{"formula": "CuSi2P3", "sg": "Cmc21", "xc": "HSE06+D3", "E_form [eV/atom]": -0.2}
{"formula": "AlGeS3", "sg": "P-31m", "xc": "r²SCAN+D4", "E_form [eV/atom]": -0.8}
{"formula": "NaTmHg2Tl4", "sg": "P4/mmm", "xc": "r2SCAN", "E_form [eV/atom]": -0.2}
{"formula": "cubic barium plumbate", "sg": "Pm-3m", "xc": "r2SCAN", "E_form [eV/atom]": -1.9}